DFT results

ordered Zn₀.₆Hg₀.₄Se (R3m, No. 160)
functional: SevenNet-l3i5 (machine-learned potential)
Voigt–Reuss–Hill shear modulus: 16.90 GPa
Young's modulus (Voigt–Reuss–Hill average): 45.54 GPa
C11: 73.51 GPa
C12: 36.91 GPa
C13: 34.11 GPa
C33: 92.24 GPa